CO (Fm3̄m, cubic) by DFT-HSE06 (remark: doubtful: it includes the strain energy of another functional's geometry) => total-energy difference E − E_P213 3125 meV/atom
intermetallic CoAl (R3̄m, rhombohedral) by PET-OMat-S (machine-learned potential) => total-energy difference E − E_P213 158.2 meV/atom
nickel germanide NiGe (P6₃/mmc, hexagonal) by DFT-HSE06 (remark: doubtful: it includes the strain energy of another functional's geometry) => total-energy difference E − E_P213 -92.85 meV/atom
iron silicide FeSi (P6₃/mmc, hexagonal), started as NiAs type by WC (remark: doubtful: it includes the strain energy of another functional's geometry) => total-energy difference E − E_P213 184.1 meV/atom
PtTi (Pnma) by DFT-HSE06 (remark: doubtful: it includes the strain energy of another functional's geometry) => total-energy difference E − E_P213 -151.9 meV/atom
RuGe (P63/mmc), started as wurtzite by vdW-DF3-opt2 (remark: doubtful: it includes the strain energy of another functional's geometry) => total-energy difference E − E_P213 538.6 meV/atom